Calculations on AgGa3As2Se2 (space group C2) (temperature: 300) with r²SCAN yield a lattice thermal conductivity in its best direction at 300 K by the Boltzmann equation in r2SCAN of 5.13 W/(m K), a mean lattice thermal conductivity with one isotope of each element at 300 K by the Boltzmann equation in r2SCAN of 4.57 W/(m K), a share of the heat-carrying phonons' scattering that is by four-phonon collisions at 300 K by the Boltzmann equation in r2SCAN of 13.0 %, a free path beyond which half of the heat is carried at 300 K by the Boltzmann equation in r2SCAN of 115.0 nm, a lattice thermal conductivity along a at 300 K by the Boltzmann equation in r2SCAN of 4.02 W/(m K) and a lattice thermal conductivity along b at 300 K by the Boltzmann equation in r2SCAN of 4.47 W/(m K).
Calculations on InAl2P3 (space group Cc) with r²SCAN+rVV10 yield a lattice thermal conductivity in its best direction at 300 K by the Boltzmann equation in r2SCAN of 26.00 W/(m K).
With r²SCAN, we obtain for Bi₆SeO₁₂ (space group No. 148) a lattice thermal conductivity in its best direction at 300 K by the Boltzmann equation in r2SCAN of 2.31 W/(m K).
With r²SCAN, we obtain for CuAlTe2 (space group I-42d) a lattice thermal conductivity in its best direction at 300 K by the Boltzmann equation in r2SCAN of 9.90 W/(m K) and a rise in the lattice thermal conductivity in r2SCAN at 300 K with one isotope of each element of 2.37 %.
With r²SCAN, we obtain for SrCa(CO₃)₂ (space group No. 26) a lattice thermal conductivity in its best direction at 300 K by the Boltzmann equation in r2SCAN of 1.61 W/(m K).
With r²SCAN+rVV10, we obtain for K₂CuNbS₄ (space group No. 70) a lattice thermal conductivity in its best direction at 300 K by the Boltzmann equation in r2SCAN of 1.61 W/(m K).
With r²SCAN, we obtain for KLiZnO₂ (space group No. 12) a lattice thermal conductivity in its best direction at 300 K by the Boltzmann equation in r2SCAN of 6.26 W/(m K).
With r²SCAN, we obtain for Ba₆Mg₁₁F₃₄ (space group No. 2) a lattice thermal conductivity in its best direction at 300 K by the Boltzmann equation in r2SCAN of 1.94 W/(m K) and a rise in the lattice thermal conductivity in r2SCAN at 300 K with one isotope of each element of 0.12 %.